DFT results

| Formula | Symmetry | Theory | Remark | ΔH<sub>f</sub> [eV/atom] | experiment |
|---|---|---|---|---|---|
| RbGaGeBr2Cl4 | C2 | LDA | - | -1.3 | - |
| orthorhombic LaSi<sub>5</sub> | Immm | PBEsol | - | -0.3 | - |
| Zr2MoRu | Fm-3m | PET-OMAD-S (machine-learned potential) | - | -0.3 | - |
| rhombohedral Na<sub>2</sub>ZnO<sub>2</sub> | R-3m | r2SCAN+rVV10 | doubtful: it includes the strain energy of another functional's geometry | -1.3 | Na2ZnO2 (phase not stated): formation enthalpy -188 kcal/mol (298 K) |
| orthorhombic CdZnSSe | Pmn2<sub>1</sub> | MACE-MPA-0 (machine-learned potential) | - | -0.7 | - |
| monoclinic PoTe<sub>3</sub>Se<sub>8</sub> | C2 | r2SCAN+D3(BJ) | - | 0.0 | - |
| IrCoCu2Al4 | Cmm2 | WC | doubtful: it includes the strain energy of another functional's geometry | -0.5 | - |
| orthorhombic Ba<sub>2</sub>Zn<sub>4</sub>AlGaPb<sub>2</sub> | Amm2 | r2SCAN+rVV10 | - | -0.4 | - |
| tetragonal CsK<sub>2</sub>Au<sub>3</sub> | P4/mmm | PET-OMat-S (machine-learned potential) | - | -0.3 | - |
| Y3Ag4InO8 | R-3m | PBEsol | - | -2.0 | - |
| tetragonal YZnNiGe<sub>2</sub> | I-4m2 | HSE06 | doubtful: it includes the strain energy of another functional's geometry | -0.6 | - |
| orthorhombic AuAgO<sub>2</sub> | Pmna | LDA | doubtful: it relaxed to a cell whose proportions differ from the given one's by over 8% | -0.3 | - |
| rhombohedral In<sub>2</sub>Ga<sub>2</sub>S<sub>3</sub>Se | R3m | r2SCAN+D3(BJ) | - | -0.7 | - |
| Si7Ge5P16 | P1 | r²SCAN | - | 0.0 | - |
| TaNbPd4 | Pmmm | HSE06 | doubtful: it includes the strain energy of another functional's geometry | -0.6 | - |
| orthorhombic Ti<sub>3</sub>Ir | Cmcm | PET-OMAD-S (machine-learned potential) | - | -0.6 | - |
| rhombohedral Cd<sub>2</sub>HgBeS<sub>4</sub> | R3m | PET-OMat-S (machine-learned potential) | - | -0.5 | - |
| rhombohedral Mo<sub>3</sub>Te<sub>5</sub>Se | R3 | rev-vdW-DF2 | doubtful: it includes the strain energy of another functional's geometry | -0.2 | - |
| tetragonal YPt<sub>2</sub>Ag | I4/mmm | PET-OMAD-S (machine-learned potential) | - | -0.7 | - |
| orthorhombic Ag<sub>2</sub>S<sub>3</sub> | Fdd2 | r²SCAN | - | 0.0 | - |
| monoclinic Mg<sub>2</sub>NiN<sub>2</sub> | C2/m | PBEsol | - | -0.4 | - |
| orthorhombic Pb<sub>3</sub>SnSe<sub>4</sub> | Cmmm | optB88-vdW | - | -0.6 | - |
| VSn2I6 | C2/m | r2SCAN+rVV10 | - | -0.9 | - |
| cubic TaRhCu<sub>4</sub> | F-43m | HSE06 | doubtful: it includes the strain energy of another functional's geometry | -0.1 | - |
| tetragonal ZnPb<sub>4</sub>Se<sub>2</sub>Te<sub>3</sub> | I-4m2 | PBEsol | - | -0.2 | - |
| hexagonal BaNiGa | P6<sub>3</sub>/mmc | HSE06 | doubtful: it includes the strain energy of another functional's geometry | -0.2 | - |
| tetragonal Ti<sub>2</sub>Pt<sub>2</sub>PbSi | P-4m2 | r²SCAN | - | -0.8 | - |
| monoclinic YGa<sub>2</sub>Si<sub>2</sub> | C2/m | PBEsol | - | -0.3 | - |
| orthorhombic Al<sub>6</sub>PAs<sub>5</sub> | C222 | PBEsol | - | -0.5 | - |
| monoclinic Pb<sub>3</sub>SnSe<sub>3</sub>S | Cm | r²SCAN | - | -0.6 | - |
| orthorhombic VWPd<sub>2</sub> | Cmmm | SevenNet-0 (machine-learned potential) | - | -0.1 | - |
| Ba2Ag2SeTeBr2 | P4mm | LDA | doubtful: it includes the strain energy of another functional's geometry | -1.4 | - |